First-principles data

the reaction Ru(cyclo[CCHCHCHCHCH])(chd)* → Ru(chd)* + cyclo[CCHCHCHCHCH]* on Ru/Si-terminated CsCl-type RuSi(110), chd: 1,3-cyclohexadiene by harmonic transition-state theory on r2SCAN+rVV10//rev-vdW-DF2 (remark: the same calculation in rev-vdW-DF2 missed its lab check on barriers) -> log10 k<sub>fwd</sub> (s⁻¹) at 200 °C 3.4, log10 k<sub>fwd</sub> (s⁻¹) at 300 °C 5.1, log10 k<sub>fwd</sub> (s⁻¹) at 400 °C 6.3, log10 k<sub>b</sub> (s⁻¹ per site, unit coverages) at 300 °C 5.8
reaction Mo((CH3)3CN)2* → Mo((CH3)3CN)* + (CH3)3CN* on Si-terminated tetragonal MoSi2(112) by harmonic transition-state theory on rev-vdW-DF2 (remark: this method missed its lab check on barriers; the saddle has no imaginary mode on a rigid slab; a much lower path may exist) -> log10 k<sub>fwd</sub> (s⁻¹) at 200 °C -0.8, log10 k<sub>fwd</sub> (s⁻¹) at 300 °C 1.5, log10 k<sub>fwd</sub> (s⁻¹) at 400 °C 3.1, log10 k<sub>b</sub> (s⁻¹ per site, unit coverages) at 300 °C -0.3